Task: estimate the r2SCAN + one-dimensional multiphonon theory with HSE06 coupling result for tellurium substituting for oxygen (TeO) in monoclinic HfO2 (at the O site with 3 Hf neighbors (average distance 2.08 Å), spin moment 0 μB in the 0 charge state and 1 μB in the -1 charge state) (remark: from an extrapolated curve; near or past the s-wave limit, so it only shows fast capture; such values missed their lab check badly, and real capture can be far faster).
Answer: direct multiphonon capture cross-section at 300 K (electron capture at charge 0) 4.1e-16 cm²

Q: What does DD-r2SCAN + one-dimensional multiphonon theory with HSE06 coupling give for cobalt substituting for zirconium (CoZr) in monoclinic ZrO2 (total magnetic moment 4 μB for q = -1 and 3 μB for q = -2) (remark: the host also self-traps holes; from an extrapolated curve; other routes probably dominate; depends on where the coupling is taken; such values missed their lab check badly, and real capture can be far faster)?
A: The direct multiphonon capture cross-section at 300 K (hole capture at charge -2) is 1.2e-18 cm².

Task: estimate the HISS + one-dimensional multiphonon theory with HSE06 coupling result for a carbon interstitial (C_{i}) in 4H-SiC (total magnetic moment 2 μB for q = 0 and 1 μB for q = -1, metastable configuration at q = 0) (remark: such values missed their lab check badly, and real capture can be far faster).
Answer: direct multiphonon capture cross-section at 300 K (electron capture at charge 0) 1.2e-14 cm²

Task: estimate the HISS + one-dimensional multiphonon theory with HSE06 coupling result for fluorine in an interstitial position (F_{i}) in indium gallium zinc oxide (InGaZnO4) [P2/m, No. 10] (cation-ordered structure, total magnetic moment 3 μB for q = +2 and 2 μB for q = +1, metastable configuration at q = +1) (remark: the same atoms are lower as another defect; such values missed their lab check badly, and real capture can be far faster).
Answer: direct multiphonon capture cross-section at 300 K (hole capture at charge +1) 3.8e-20 cm²

Q: What does HISS + one-dimensional multiphonon theory with HSE06 coupling give for a nitrogen vacancy (VN) in gallium nitride (GaN) (total magnetic moment 0 μB for q = +3 and 1 μB for q = +2) (remark: one charge is never the lowest (negative U); from an extrapolated curve; other routes probably dominate; such values missed their lab check badly, and real capture can be far faster)?
A: The direct multiphonon capture cross-section at 300 K (electron capture at charge +3) is 1.9e-24 cm².

Task: estimate the r2SCAN + one-dimensional multiphonon theory with HSE06 coupling result for a pair made of carbon substituting for silicon and hydrogen in an interstitial position (C_{Si}–H_{i}) in β-Si3N4 (total magnetic moment 0 μB for q = +1 and 1 μB for q = 0) (remark: one charge is never the lowest (negative U); one vibration describes it poorly; other routes probably dominate; such values missed their lab check badly, and real capture can be far faster).
Answer: direct multiphonon capture cross-section at 300 K (electron capture at charge +1) 7.1e-21 cm²

Task: estimate the HSE06 + one-dimensional multiphonon theory result for zinc substituting for silicon (ZnSi) in alpha-quartz SiO2 (total magnetic moment 1 μB for q = +1 and 0 μB for q = 0, metastable configuration at q = +1) (remark: it has rearranged away from the named sites; the same atoms are lower as another defect; one vibration describes it poorly; other routes probably dominate; such values missed their lab check badly, and real capture can be far faster).
Answer: direct multiphonon capture cross-section at 300 K (hole capture at charge 0) 1.9e-15 cm², direct multiphonon capture cross-section at 150 K (hole capture at charge 0) 2.9e-15 cm², direct multiphonon capture cross-section at 450 K (hole capture at charge 0) 1.4e-15 cm², direct multiphonon capture coefficient at 300 K (hole capture at charge 0) 1.1e-08 cm³/s and activation energy of the capture cross-section near 300 K (hole capture at charge 0) -0.02 eV

Q: What does DD-r2SCAN + one-dimensional multiphonon theory with HSE06 coupling give for calcium in an interstitial position (Ca_{i}) in Si (total magnetic moment 0 μB for q = +2 and 1 μB for q = +1) (remark: from an extrapolated curve; other routes probably dominate; such values missed their lab check badly, and real capture can be far faster)?
A: The direct multiphonon capture cross-section at 300 K (electron capture at charge +2) is 3.1e-18 cm².